Simulation summary

formula & space group & functional & formation energy from the elements [eV per atom] \\
\hline
In3NbS6 & I-4m2 & r²SCAN+rVV10 & -0.9 \\